DFT results

crystal & symmetry & method & result \\
\hline
Pd$_{4}$ZrAs$_{2}$ & P4$_{2}$/mnm & r2SCAN & computed electronic band gap 0.00 eV \\
VTi$_{6}$S$_{12}$ & C2/m & r2SCAN & atomic volume 18.7 Å³ per atom \\
Co$_{2}$Ti$_{2}$Sc & P4/mbm & r2SCAN & absorption cross section per unit volume of a small sphere in water from 400 to 700 nm 11 μm²/μm³; absorption cross section per unit volume of a small sphere in water from 700 to 1350 nm 4.1 μm²/μm³ \\
Bi$_{3}$LaO$_{4}$Br$_{4}$ & Amm2 & r2SCAN+rVV10 shifted to the HSE06 gap & direct absorption edge (α = 1 μm⁻¹) 3.63 eV; computed absorption threshold measured from the band-gap energy 0.47 eV; direct absorption edge (α = 10 μm⁻¹) 4.62 eV; direct optical absorption coefficient α at λ = 589 nm 0.00 per μm; maximum theoretical PV efficiency for a 0.5-micrometer-thick absorber (direct absorption only) 1.1 % \\
Ac$_{2}$PmNa$_{3}$Te$_{6}$ & C2/m & r2SCAN+rVV10 & NN Pm–Te separation 3.18 Å; NN Na–Te separation 3.23 Å; NN Ac–Te separation 3.29 Å \\
BaIn2Sb & P4mm & r2SCAN+rVV10 & N(E$_{F}$) with SOC 0.22 per eV per atom \\
BiAgOSe & Pca2$_{1}$ & r2SCAN & average Bader charge of Ag 0.27 e; average Bader charge of Bi 1.77 e; average Bader charge of O -1.24 e; average Bader charge of Se -0.80 e \\
Mn$_{4}$SiO$_{7}$TeCl$_{2}$ & P2$_{1}$/m & r2SCAN+U+rVV10 & electron band mass 5.80 mₑ \\